DFT results

* GaCd₂CuS₄ (I4̄), on the lattice of CuHg2GaS4: MVS theoretical minimum direct energy gap 1.407 eV
* Si₄GeSn₃ (P4̄3m): HSE06 theoretical minimum direct energy gap 1.021 eV, Hill-averaged shear modulus GH 46.75 GPa, isotropic Young's modulus in the Voigt–Reuss–Hill (VRH) scheme 114.3 GPa, elastic stiffness constant C11 114.9 GPa, elastic stiffness constant C12 45.74 GPa, elastic stiffness constant C44 57.18 GPa